First-principles data

r2SCAN meta-GGA gives Ag2ZnBr4 (space group I-4) (remark: without LO-TO splitting) a top optical phonon of 209 cm-1.

r2SCAN+rVV10 gives S2Se2TiW (space group #160) (remark: without LO-TO splitting) a top optical phonon of 407 cm-1.

CHGNet 0.3.0 (machine-learned potential) predicts that anti-ThCr2Si2-type BiGd2O2 (remark: without LO-TO splitting) has a top optical phonon of 434 cm-1.

PET-OMat-S (machine-learned potential) predicts that Al4GaP4Sb (space group #160) (remark: without LO-TO splitting) has a top optical phonon of 444 cm-1.